- Ru2P2SeS (space group Pc), 2 + 2 superlattice: PBEsol conduction-band effective mass 1.25 m₀
- CrGeO2 (space group R-3m): PET-OMat-S (machine-learned potential) elastic tensor component C44 37.39 GPa, Γ-point frequency of the computational cell's topmost phonon branch 591.8 cm^-1, isotropic Poisson ratio (VRH) 0.297, longitudinal sound velocity vl (polycrystalline) 6.424 km s⁻¹, transverse wave speed cT in a polycrystalline solid 3.454 km s⁻¹, ΘD (elastic) 494.8 K
- Sn2Cd2Ir (space group Aea2), 1 + 1 superlattice: PET-OMat-S (machine-learned potential) Hill shear modulus 8.79 GPa, E_Hill 25.19 GPa, Γ-point frequency of the computational cell's topmost phonon branch 165.6 cm^-1, isotropic Poisson ratio (VRH) 0.432, longitudinal sound velocity vl (polycrystalline) 2.864 km s⁻¹, transverse wave speed cT in a polycrystalline solid 0.988 km s⁻¹
- Cr4NbHf (space group F-43m): r2SCAN electronic DOS in a window of about ±0.4 eV centered on the Fermi energy 0.657 states/eV per atom
- GaTiSc (space group P4/nmm): r2SCAN volume 19 Å3/atom
- D022 VPd3 (space group I4/mmm): PBEsol+DMFT calculated band gap 0.0 eV
- rutile SnO2 (space group P42/mnm): PBEsol conduction-band effective mass 0.18 m₀ [experiment: electron mass 0.3 m_e (density-of-states)]
- HfZrCu2SnSiP2 (space group P-4m2), 2 + 2 superlattice: r2SCAN calculated density 7.771 g/cm3, mean nearest-neighbour (NN) spacing 2.554 Å, unit-cell parameter a 3.693 Å, unit-cell parameter c 18.98 Å, mean nearest-neighbour (NN) distance of hafnium for a coordination number of 12 2.914 Å, mean nearest-neighbour (NN) distance of zirconium for a coordination number of 12 2.936 Å
- BiSr4SbBr2 (space group P21/m), 2 + 2 superlattice: r2SCAN directional harmonic mean hole mass ⟨1/mh*⟩⁻¹ 0.538 m₀
- CuYMgP2 (space group P3m1): vdW-DF2 conduction-band effective mass 0.54 m₀
- Cd2ScLaCs2S6 (space group C2/m), 1 + 1 superlattice: PBEsol median of the optical transition energies 5.440 eV
- ZnRuMg (space group Amm2): r2SCAN (remark: doubtful: it includes the strain energy of another functional's geometry) formation energy per atom 0.0 eV atom⁻¹
- CdZnSb2P2 (space group Pm), 1 + 1 superlattice: r2SCAN volume 22 Å3/atom
- Fe4Co2SiGe (space group P-4m2), 1 + 1 superlattice: LAK electronic DOS in a window of about ±0.4 eV centered on the Fermi energy 0.614 states/eV per atom, spin polarisation in the vicinity of the Fermi level -41.78 %, maximum atom-resolved spin moment 2.889 Bohr magnetons
- RuTaSi (space group P-6m2): PET-OMat-S (machine-learned potential) incompressibility 223 GPa
- Nb2Ir2SiGe (space group P-6m2): HSE06 electronic DOS in a window of about ±0.4 eV centered on the Fermi energy 0.212 states/eV per atom